Computed values

hybrid DFT (HSE06) gives H interstitial in amorphous In-Ga-Zn-O (In:Ga:Zn = 4:2:3) (site average) (remark: a learned potential made the glass; probably too shallow; leaves out levels buried in the valence band, so may be too shallow) a filled Kohn-Sham defect level of H relative to the conduction band minimum (CBM) in the -1 charge state of -1.80 eV.

DFT (r2SCAN) predicts that interstitial hydrogen in amorphous indium gallium oxide (In:Ga = 2:1) (site average) (remark: a learned potential made the glass; probably too shallow; leaves out levels buried in the valence band, so may be too shallow) has a filled Kohn-Sham defect level of H relative to the conduction band minimum (CBM) in the -1 charge state of -1.08 eV.